Computed values

Calculations on gaseous ZrCl4 (name: zirconium tetrachloride) with ωB97M-V//ωB97X-D3(BJ) yield a Cl 3p character of the orbital vacated on vertical ionization of 100 % and a hole-orbital RMS radius (vertical ionisation) of 2.4 Å. With ωB97M-V//ωB97X-D3(BJ), we obtain for gaseous BCl2(OSiH3) (name: dichloro(siloxy)borane) a Cl 3p character of the orbital vacated on vertical ionization of 96 % and a hole-orbital RMS radius (vertical ionisation) of 1.9 Å. Calculations on gaseous ZrCl3(O2CH) (name: trichloro(formato)zirconium) with ωB97M-V//ωB97X-D3(BJ) yield a Cl 3p character of the orbital vacated on vertical ionization of 99 % and a hole-orbital RMS radius (vertical ionisation) of 2.2 Å. Calculations on gaseous C2HCl3 (name: trichloroethylene) with ωB97M-V//ωB97X-D3(BJ) yield a Cl 3p character of the orbital vacated on vertical ionization of 52 %, a C 2p character of the orbital vacated on vertical ionization of 44 %, a contribution from outside the free atoms' occupied shells to the orbital emptied by vertical ionisation of 4 % and a hole-orbital RMS radius (vertical ionisation) of 1.9 Å. Calculations on gaseous CH2(SiCl3)2 (name: bis(trichlorosilyl)methane) with ωB97M-V//ωB97X-D3(BJ) yield a Cl 3p character of the orbital vacated on vertical ionization of 61 %, a C 2p character of the orbital vacated on vertical ionization of 33 % and a hole-orbital RMS radius (vertical ionisation) of 2.6 Å. With ωB97M-V//ωB97X-D3(BJ), we obtain for gaseous SnCl3 (name: tin trichloride) a Cl 3p character of the orbital vacated on vertical ionization of 44 %, a Sn 5s character of the orbital vacated on vertical ionization of 28 %, a Sn 5p character of the orbital vacated on vertical ionization of 24 % and a hole-orbital RMS radius (vertical ionisation) of 2.1 Å. With ωB97M-V//ωB97X-D3(BJ), we obtain for gaseous PtOCl2 (name: dichlorooxoplatinum) (remark: a ground state's spin is unsure; spin-contaminated; lacks the spin-orbit correction) a Cl 3p character of the orbital vacated on vertical ionization of 54 %, a Pt 5d character of the orbital vacated on vertical ionization of 34 %, an O 2p character of the orbital vacated on vertical ionization of 11 % and a hole-orbital RMS radius (vertical ionisation) of 2.0 Å. With ωB97M-V//ωB97X-D3(BJ), we obtain for gaseous C2Cl4 (name: tetrachloroethylene) a Cl 3p character of the orbital vacated on vertical ionization of 56 %, a C 2p character of the orbital vacated on vertical ionization of 40 %, a contribution from outside the free atoms' occupied shells to the orbital emptied by vertical ionisation of 5 % and a hole-orbital RMS radius (vertical ionisation) of 2.0 Å. Calculations on gaseous LaCl3(NCMe) (name: (acetonitrile)trichlorolanthanum) with ωB97M-V//ωB97X-D3(BJ) yield a Cl 3p character of the orbital vacated on vertical ionization of 96 % and a hole-orbital RMS radius (vertical ionisation) of 2.7 Å. With ωB97M-V//ωB97X-D3(BJ), we obtain for gaseous CuCl(CNMe) (name: chloro(methyl isocyanide)copper) a Cl 3p character of the orbital vacated on vertical ionization of 62 %, a Cu 3d character of the orbital vacated on vertical ionization of 34 % and a hole-orbital RMS radius (vertical ionisation) of 1.6 Å. Calculations on gaseous NiCl2(AsH3) (name: (arsine)dichloronickel) with ωB97M-V//ωB97X-D3(BJ) (remark: spin-contaminated) yield a Cl 3p character of the orbital vacated on vertical ionization of 43 %, an As 4p character of the orbital vacated on vertical ionization of 25 %, a Ni 3d character of the orbital vacated on vertical ionization of 16 %, an As 4s character of the orbital vacated on vertical ionization of 8 %, a H 1s character of the orbital vacated on vertical ionization of 4 % and a hole-orbital RMS radius (vertical ionisation) of 2.2 Å. Calculations on gaseous CHCl3 (name: trichloromethane) with ωB97M-V//ωB97X-D3(BJ) yield a Cl 3p character of the orbital vacated on vertical ionization of 100 % and a hole-orbital RMS radius (vertical ionisation) of 2.0 Å.